DFT results

rhombohedral Sn4GeSeTe4 (R3m, #160), lattice parameters set to Pb4GeSeTe4 values by DFT-PBEsol => hole mass (harmonic mean over directions) 0.156 m_e